Simulation summary

crystal	case	method	remark	initial-state Zn 1s binding-energy shift (relative to its element's mean in the defect-free film) [eV]	initial-state Zn 1s binding-energy shift (relative to the same atom without the defect) [eV]
non-crystalline Ga-Zn oxide of metal composition Ga:Zn = 1:2	Zn atom (with a share of the trapped electrons; neighbours O at 1.94, 2.00 and 2.09 Å; nearest metal Ga at 2.40 Å; 4.02 Å from the defect) at interstitial H (charge -1; as a hydroxyl; nearest metals Zn at 2.2 Å, Zn at 2.4 Å, Zn at 2.5 Å, Zn at 2.6 Å and Zn at 2.7 Å)	DFT-r2SCAN	not checked against measurements; a learned potential made the glass; metals trap two of the electrons, and in HSE06 such forms are almost never as stable as charge +1; includes a lasting rearrangement of the glass; without the cell's charged background, about 0.2 eV higher per unit of positive charge; with the core hole its sign may differ	0.18	0.42